First-principles data

According to HSE06, NO2BF4 (P21/c) has a calculated energy band gap of 5.94 eV. According to r²SCAN, BiScO3 (bismuth scandate) (R3m) has a principal EFG component Vzz at the Bi site of -68.9 ×10²¹ V/m², an electric field gradient asymmetry η at the bismuth nucleus of 0.00, a magnitude of the Bi quadrupole coupling constant of 704 MHz, a highest ν_NQR(Bi) of 117 MHz, a principal EFG component Vzz at the Sc site of 2.32 ×10²¹ V/m² and an electric field gradient asymmetry η at the scandium nucleus of 0.00. According to r²SCAN, HfZrO4 (P21/c) has a ⟨q_Bader⟩(Hf) of 2.75 e, a ⟨q_Bader⟩(Zr) of 2.72 e and a ⟨q_Bader⟩(O) of -1.37 e. According to r2SCAN shifted to the HSE06 gap, Al3K4Si3O12Cl sodalite has a direct-transition absorption onset at α = 10 × 10⁴ cm⁻¹ of 7.95 eV, a direct absorption coefficient at 589 nm of 0.00 per μm and a photovoltaic efficiency limit of a 0.5 μm film from direct optical transitions of 0.0 %. At the r2SCAN+rVV10 level, C3H10Cd2N2Se2 (Cmc21) shows a principal EFG component Vzz at the N site of -6.85 ×10²¹ V/m², an electric field gradient asymmetry η at the nitrogen nucleus of 0.36, a magnitude of the N quadrupole coupling constant of 3.39 MHz, a highest ν_NQR(N) of 2.85 MHz, a principal EFG component Vzz at the Cd site of 5.01 ×10²¹ V/m² and an electric field gradient asymmetry η at the cadmium nucleus of 0.73. According to r2SCAN+rVV10 shifted to the HSE06 gap, InNa2KCl6 (R3) has a direct-transition absorption onset at α = 1 × 10⁴ cm⁻¹ of 5.32 eV, a calculated blueshift of the absorption onset from the bandgap of 0.06 eV, a direct-transition absorption onset at α = 10 × 10⁴ cm⁻¹ of 5.58 eV, a direct absorption coefficient at 589 nm of 0.00 per μm and a photovoltaic efficiency limit of a 0.5 μm film from direct optical transitions of 0.0 %. At the r2SCAN+U level, Mo2La2O7 (I41/a) shows an O 2p orbital occupancy per atom of 4.8 and a band center ε_2p − E_VBM of occupied O states of -3.89 eV. At the r²SCAN level, Ag6OF4 (Cc) shows an electron DOS mass mde of 0.75 m_0, an effective density of states in the conduction band at 300 K of 1.6e+19 cm^-3, a splitting between the lowest and second-lowest conduction bands of 0.84 eV, a hole eff. mass of 2.7 m_0, a density-of-states mass md* for holes of 5.5 m_0 and a Nv at 300 K of 3.3e+20 cm^-3. At the r2SCAN+rVV10 level, SrTe2 (I4/mcm) shows an average electron effective mass of 0.44 m_0. At the r²SCAN level, Zn2Zr4C (Fd-3m) shows a mean Zr Bader volume of 16.6 Å³, a mean Zn Bader volume of 21.0 Å³ and a mean C Bader volume of 14.9 Å³. At the r²SCAN level, Zr2CuAuGa2 (P3m1) shows a lightness (L*) of 78, a color coordinate a* of -1, a b* of 4 and a C* (CIELAB color) of 4. At the r²SCAN level, Pd4Ni3V2 (C2/m) shows a largest on-site spin moment (sphere-integrated) of 0.92 μB. At the r2SCAN+U shifted to the HSE06 gap level, WLaBa2O6 (P21/c) shows a refractive index along c* at a wavelength of 589 nm of 1.97, a n (E ∥ b, λ = 589 nm) of 2.10 and a RI at 589 nm (along a) of 2.10. At the r²SCAN level, NbCr3Ag2S8 (P2221) shows a principal EFG component Vzz at the Ag site of -4.25 ×10²¹ V/m², an electric field gradient asymmetry η at the silver nucleus of 0.78, a principal EFG component Vzz at the Nb site of -3.85 ×10²¹ V/m², an electric field gradient asymmetry η at the niobium nucleus of 0.42, a magnitude of the Nb quadrupole coupling constant of 29.8 MHz and a highest ν_NQR(Nb) of 4.90 MHz. At the r²SCAN level, YPtB4 (I4/mmm) shows an imaginary part of the interband dielectric function at 3 eV of 10 and an imaginary part of the interband dielectric function at 5 eV of 8.5. According to r²SCAN, AlAuCuSc (F-43m) (remark: metallic, and in good metals electrons carry most of the heat) has a B/G of 3.64, a speed of sound (longitudinal) of 4.47 km/s, a S-wave velocity VS of 2.01 km/s, an average acoustic velocity of 2.26 km/s, a Debye characteristic temperature of 267 K and a minimum lattice thermal conductivity of 0.74 W/m-K. At the r²SCAN level, Ni3CoSc4 (P4/mmm) shows an orbital-resolved DOS at EF for Sc 3d (eV⁻¹ per Sc atom) of 0.41, an orbital-resolved DOS at EF for Co 3d (eV⁻¹ per Co atom) of 0.21 and an orbital-resolved DOS at EF for Ni 3d (eV⁻¹ per Ni atom) of 0.36. According to HSE06, Nb3SCl7 (P3m1) has a calculated Eg^dir of 1.73 eV and a calculated SOC-corrected band gap of 1.74 eV. At the r2SCAN+U level, Ti3MnSr4O12 (Im-3m) shows a largest on-site spin moment (sphere-integrated) of 2.58 μB. According to r2SCAN+rVV10, Y2Se (Cmcm) has a C_abs/V of a small sphere in water (400–700 nm) of 21 μm²/μm³ and a C_abs/V of a small sphere in water (700–1350 nm) of 8.4 μm²/μm³. At the r²SCAN level, Ga3CoHf4 (Pmm2) shows a modulus of elasticity in shear of 64.3 GPa, a Young's modulus of elasticity of 166 GPa, a Poisson ratio of 0.29, a crystallographic density Dx of 11.4 g/cm3, a modulus of hydrostatic compression of 132 GPa and a universal elastic anisotropy (AU) of 3.2. At the HSE06 level, MoCrLaCaO6 (Pc) shows a calculated energy band gap of 1.57 eV. At the r²SCAN level, CuTbGe (P63mc) shows an imaginary part of the interband dielectric function at 3 eV of 8.3 and an imaginary part of the interband dielectric function at 5 eV of 9.9. According to r²SCAN, AlFe3V2 (Cmmm) has an orbital-resolved DOS at EF for V 3d (eV⁻¹ per V atom) of 0.66, an orbital-resolved DOS at EF for Fe 3d (eV⁻¹ per Fe atom) of 0.63 and an orbital-resolved DOS at EF for Al 3p (eV⁻¹ per Al atom) of 0.19. At the r2SCAN+U+rVV10 shifted to the HSE06 gap level, TiSrCsBr6 (P1) shows a calculated blueshift of the absorption onset from the bandgap of 0.18 eV, a direct-transition absorption onset at α = 10 × 10⁴ cm⁻¹ of 3.99 eV, a direct absorption coefficient at 589 nm of 0.00 per μm and a photovoltaic efficiency limit of a 0.5 μm film from direct optical transitions of 3.2 %. According to r2SCAN+rVV10, Ta6ErCsBr18 (P-31c) has a principal EFG component Vzz at the Cs site of 3.06 ×10²¹ V/m², an electric field gradient asymmetry η at the cesium nucleus of 0.00, a magnitude of the Cs quadrupole coupling constant of 0.254 MHz, a highest ν_NQR(Cs) of 0.054 MHz, a principal EFG component Vzz at the Ta site of -4.89 ×10²¹ V/m² and an electric field gradient asymmetry η at the tantalum nucleus of 0.21. At the r²SCAN level, Mn3Ni (P63/mmc) shows a ΔEf of -0.12 eV per atom. According to r²SCAN, In2Pd8S (P4/mmm) has an imaginary part of the interband dielectric function at 0.5 eV of 38, an imaginary part of the interband dielectric function at 0.75 eV of 69, an imaginary part of the interband dielectric function at 1 eV of 61, an imaginary part of the interband dielectric function at 1.25 eV of 45, an imaginary part of the interband dielectric function at 1.5 eV of 35 and an imaginary part of the interband dielectric function at 2 eV of 23. At the r²SCAN level, Pt5Ba2Si4 (C2/m) shows an imaginary part of the interband dielectric function at 0.5 eV of 29, an imaginary part of the interband dielectric function at 0.75 eV of 33, an imaginary part of the interband dielectric function at 1 eV of 23, an imaginary part of the interband dielectric function at 1.25 eV of 16, an imaginary part of the interband dielectric function at 1.5 eV of 14 and an imaginary part of the interband dielectric function at 2 eV of 14. According to r2SCAN shifted to the HSE06 gap, Ca2PbO4 (calcium orthoplumbate) (Pbam) has a RI at 589 nm (along a) of 2.09, a n (E ∥ b, λ = 589 nm) of 2.14 and a refractive index at 589 nm for light polarized along c of 2.11. According to r²SCAN, Au4AgV (Pmmm) has a density of states at the Fermi level of 0.44 per eV per atom. According to r²SCAN, Rh12Y2Si7 (P-3) has an imaginary part of the interband dielectric function at 3 eV of 12 and an imaginary part of the interband dielectric function at 5 eV of 8.1.